* SnSiO4 (No. 216): HSE06 theoretical Eg (direct) 4.982 eV
* Zr2Si5C4Ge3 (R3m), at 1 GPa: PBEsol density of states within about 0.4 eV of the Fermi energy 0.334 states/eV per atom
* Y3GaO6 (No. 36): PBEsol electron effective mass m* 0.46 m_e
* Sc3Al2N5 (No. 119): PBEsol electron effective mass m* 0.84 m_e
* Ta5Hf2 (No. 139), on the lattice of Ta5Nb2: MS1 theoretical electronic band gap 0.00 eV
* In2Hf3N4 (No. 164): HSEsol theoretical electronic band gap 0.00 eV
* Cr5Fe (No. 65): MEAM (force field) (remark: without LO-TO splitting) highest phonon wavenumber at q = 0 (without LO–TO splitting) 275 cm⁻¹
* CaFeAgSi2 (I-4m2): PET-OMat-S (machine-learned potential) (remark: not the ground state) C44 52.08 GPa, Hill-averaged Poisson ratio 0.272, aggregate compressional wave velocity VP 5.487 km/s, polycrystalline transverse sound velocity 3.072 km/s, Debye temperature ΘD from the average sound velocity 392.0 K
* BaCaRuGaO6 (No. 216): PBEsol (remark: not the ground state) magnetic moment 0.29 μB per atom
* Co3Ni7 (No. 12): OFR2 density of states within about 0.2 eV of the Fermi energy 1.157 states/eV per atom, spin polarization around the Fermi energy -73.91 %, maximum local spin moment 1.754 μ_B
* MoCo5Pt6 (No. 71): EAM (force field) arithmetic mean of the Voigt and Reuss shear moduli 64.26 GPa, Young's modulus (Voigt–Reuss–Hill average) 176.7 GPa, Hill-averaged Poisson ratio 0.375, aggregate compressional wave velocity VP 4.445 km/s, polycrystalline transverse sound velocity 1.990 km/s, Debye temperature ΘD from the average sound velocity 282.0 K
* Ti3WCu2 (P4/mmm): TM theoretical electronic band gap 0.00 eV